Computed values

rhombohedral ordered Zr0.25Ti0.75Se2 (R-3m)
functional: rVV10
enthalpy of formation: -1.11 eV/atom

tetragonal Al2TeSe4 (I4/m)
functional: PET-OMAD-S (machine-learned potential)
C44: 21.89 GPa
maximum zone-centre phonon frequency ω_max of the modelled cell: 396.2 cm⁻¹
Al2Se5–Al2Te5 mixing energy (I4/m endmembers as reference): -88.04 meV atom⁻¹
Voigt-Reuss-Hill Poisson ratio ν_VRH: 0.147
aggregate compressional wave velocity V_P: 3.359 km s⁻¹
polycrystalline transverse sound velocity: 2.161 km s⁻¹

monoclinic LuCo (P21/m)
functional: HSE06
remark: doubtful: it relaxed to a cell whose proportions differ from the given one's by over 8%
density of electronic states g(E) within roughly 0.4 eV on either side of the Fermi level: 0.479 states/eV per atom
maximum zone-centre phonon frequency ω_max of the modelled cell: 256.5 cm⁻¹

trigonal Cu2Al3 (P-3m1)
functional: LDA
mean atomic volume: 14.1 Å³ per atom

monoclinic ordered Rb0.5K0.5TlBr2 (P2/m)
functional: PBEsol
relative permittivity ε_r (electronic contribution, averaged over directions): 3.560
n_∞ (orientational average): 1.887

rhombohedral SrNiF6 (R-3m), under an applied pressure of 12 GPa
functional: M11
computed E_gap: 9.64 eV

monoclinic V2CAsP (P2/m)
functional: LDA
density of electronic states g(E) within roughly 0.4 eV on either side of the Fermi level: 0.460 states/eV per atom

tetragonal TiMoRu (P4/nmm)
functional: rev-vdW-DF2
density of electronic states g(E) within roughly 0.2 eV on either side of the Fermi level: 0.757 states/eV per atom

monoclinic Sr2Ag3Al (Cm), using the Sr2Zn3Al cell parameters
functional: PBEsol
average distance from each atom to its closest neighbor: 2.822 angstrom
average distance from the Ag site to its first coordination shell: 3.046 angstrom

rhombohedral MgSc2O4 (R3m)
functional: r2SCAN
remark: doubtful
directionally averaged lattice thermal conductivity κ_L at 300 K: 17.60 W m⁻¹ K⁻¹
c-axis κ_lat at 300 K: 15.16 W m⁻¹ K⁻¹
mean phonon thermal conductivity κ_ph at 300 K, excluding phonon-isotope scattering: 17.70 W m⁻¹ K⁻¹

Li2TaNbO6 (Imm2)
functional: LDA
remark: doubtful: it includes the strain energy of another functional's geometry
enthalpy of formation: -2.87 eV/atom

cubic CaAlF6 (Fm-3m), uniaxial [111] strain of +1.5%, laterally clamped
functional: vdW-DF-cx
remark: without LO-TO splitting
highest optical phonon frequency at Γ: 571 cm⁻¹